First-principles data

Within rev-vdW-DF2, O on Te's site beside O on Te's site across the layer in free-standing monolayer 2H-MoTe2 (remark: a lower bound, as the guest's own compounds aren't counted; not checked against measurements) is found to have an E<sub>form</sub> of the neutral defect, Mo-rich, O reference: O<sub>2</sub> gas of -4.75 eV and an E<sub>form</sub> of the neutral defect, Te-rich, O reference: O<sub>2</sub> gas of -4.22 eV.

complex of Sn_W and a nearby H adatom in unsupported monolayer 2H-WSe<sub>2</sub> was studied in r2SCAN+rVV10 (remark: the same atoms are lower as another defect; not checked against measurements), where its formation energy when neutral (from α-Sn, H2 gas and bcc W) equals 4.47 eV.